First-principles data

Crystal	Case	Functional	Remark	Result
Al(110) slab, initially bare, with N surface coverage of 17.8 atoms per square nanometre	surface unit cell of 0.90 nm²	r2SCAN+rVV10	a rebuilt layer, which a real surface needn't reach; from a provisional projection	ICOHP_avg before modification (unbroken backbonds to Al neighbors, lifted surface Al coordinated to 3 added N) -2.13 eV; mean ICOHP of unbroken backbonds to Al after surface modification (lifted surface Al bound to 3 of the added N atoms) -0.58 eV
NiAl(110) + 17.3 N/nm² (adsorbed on the bare surface)	surface unit cell of 0.92 nm²	r2SCAN+rVV10	a rebuilt layer, which a real surface needn't reach; from a provisional projection	mean Ni–Al back-bond ICOHP on the unmodified surface (bonds that stay intact, surface Ni later lifted and bonded to 2 added N) -1.63 eV; mean ICOHP per surviving Ni–Al back bond on the modified surface (lifted surface Ni bonded to 2 of the added N atoms) -0.20 eV
initially bare α-Al2O3(0001), after adsorbing 7.3 HCl per nm²	1.37 nm² cell	r2SCAN+rVV10	a rebuilt layer, which a real surface needn't reach; from a provisional projection	initial mean ICOHP of intact O–Al backbonds, surface O later bonded to 1 added H -5.69 eV; final-state average ICOHP of the unbroken back bonds to Al of surface O atoms having 1 added H neighbors -4.33 eV